DFT results

| Compound | Space group | Case | Theory | Remark | Result |
|---|---|---|---|---|---|
| freestanding (100)-oriented antipolar Pbca HfO2 thin film with a thickness of 6 cation layers | - | indexed in a 10.0 × 5.2 × 5.0 Å basis, double-sided NH3 adsorption, 2 per side per 26 Å² cell | PBEsol on r2SCAN+rVV10 geometries | not checked against measurements | E_surf (mean of both faces, relative to the crystal and free NH3 at 0 K) 0.57 J m⁻²; E_rel w.r.t. monoclinic P21/c bulk and NH3(g) at 0 K 197.2 meV per cation; bulk energy of the parent phase with respect to monoclinic P21/c bulk 42.3 meV per cation; total-energy change on adsorption per NH3 added to the pristine slab (negative if stabilizing) -1.134 eV |
| m-Hf0.5Zr0.5O2 (-111) slab in vacuum (P21/c, 5 cation layers) | - | Hf/Zr in alternate layers, double-sided adsorption, 5 H2O per side, cell area 44 Å² | PBEsol on r2SCAN+rVV10 geometries | the same calculation in r2SCAN+rVV10 missed its lab check | E_surf (mean of both faces, relative to the crystal and free H2O at 0 K) -0.80 J m⁻²; total-energy change on adsorption per H2O added to the pristine slab (negative if stabilizing) -1.057 eV |
| anatase TiO2 (112) (bulk I41/amd, free-standing slab, 3 cation layers) | - | adsorbate-free | LDA on r2SCAN+rVV10 geometries | not checked against measurements | E_surf (mean of both faces) 1.05 J m⁻²; size of the vacuum-level shift from one face to the other 0.00 eV |
| isolated Al2O3(100) slab of 6 cation layers built from the θ phase (C2/m) | - | indexed on a 11.8 × 2.9 × 5.6 Å cell, 2×1 cell, with 1 × (O added as a peroxide) on each face per 33 Å² cell | LDA on r2SCAN+rVV10 geometries | not checked against measurements | E_surf (mean of both faces, relative to the crystal and free O2 at 0 K) 1.19 J m⁻²; 0 K formation energy E_f relative to bulk corundum (R-3c) and O2(g) 328.9 meV per cation; energy of the crystal that it was cut from relative to the bulk α (corundum, R-3c) phase 127.8 meV per cation; ΔE per O added as peroxide (from bare film + O2, ΔE < 0 favourable) 0.556 eV; size of the vacuum-level shift from one face to the other 0.00 eV |
| (100) slab in vacuum with 8 cation layers cleaved from bulk rock-salt MgO (space group Fm-3m) | - | equilibrium in-plane lattice, per-area values based on the as-cut area, adsorbate-free | r2SCAN+rVV10 | not checked against measurements | E_surf (mean of both faces) 1.25 J m⁻²; energy relative to the bulk rock salt (Fm-3m) phase 170.4 meV per cation; size of the vacuum-level shift from one face to the other 0.00 eV |
| freestanding ZrO2 membrane with (100) faces and 8 cation layers, derived from the tetragonal P42/nmc polymorph | - | 1 O removed from each face of the 37 Å² slab cell with 2 Cl added for each one, indexed using cell edges of 3.6, 3.6 and 5.2 Å | LDA on r2SCAN+rVV10 geometries | not checked against measurements | E_surf (mean of both faces, relative to the crystal and free HCl and H2O at 0 K) 0.59 J m⁻²; relative energy (references: monoclinic P21/c bulk, free HCl and free H2O, 0 K) 226.8 meV per cation; bulk energy of the parent phase with respect to monoclinic P21/c bulk 54.7 meV per cation; size of the vacuum-level shift from one face to the other 0.02 eV |
| NiAl | Pm-3m, No. 221 | (2 -1 1) face, unreconstructed, vicinal to Al-ended (100), second lowest-energy edge termination in PBEsol at midway chemical potentials, whose least coordinated atom is Ni with 8 neighbours, with 1 fewer Al atom per period than the crystal and its terraces would have | r2SCAN+rVV10 on rescaled PBEsol geometries | not checked against measurements | E_surf (chemical potentials midway between the pure elements' limits) 2.42 J m⁻² |
| a free-standing (110) film of 5 cation layers cut from zinc blende (F-43m) GaN | - | indexed on a 4.5 × 4.5 × 4.5 Å cell, bare | r2SCAN+rVV10 | not checked against measurements | E_surf (mean of both faces) 2.26 J m⁻²; total energy with respect to the bulk wurtzite structure (space group P63mc) 821.3 meV per cation; energy of the crystal that it was cut from relative to the bulk wurtzite (P63mc) phase 13.6 meV per cation; size of the vacuum-level shift from one face to the other 0.00 eV |
| (310) CoSi surface | P213, No. 198 | outer planes as cut: Co/Si/Co/Co at depths of 0.0/0.3/0.4/0.5 Å | r2SCAN+rVV10//rev-vdW-DF2 | not checked against measurements | E_surf (at mid-range chemical potentials) 2.80 J m⁻² |
| HfSi | Pnma | (011) surface, outer planes as cut: Si2/Si2/Hf2/Hf2 at depths of 0.0/0.7/1.5/2.2 Å, axes: 6.9 × 3.8 × 5.2 Å | RPBE//rev-vdW-DF2 | not checked against measurements | E_surf (at mid-range chemical potentials) 1.83 J m⁻² |
| free-standing (110) film of 3 cation layers cut from zinc blende (F-43m) AlN | - | indices in the a, b, c = 4.4, 4.4, 4.4 Å setting, adsorbate-free | HSE06 on r2SCAN+rVV10 geometries | not checked against measurements | E_surf (mean of both faces) 2.55 J m⁻²; total energy with respect to the bulk wurtzite structure (space group P63mc) 1478.1 meV per cation; energy of the crystal that it was cut from relative to the bulk wurtzite (P63mc) phase 51.5 meV per cation; size of the vacuum-level shift from one face to the other 0.00 eV |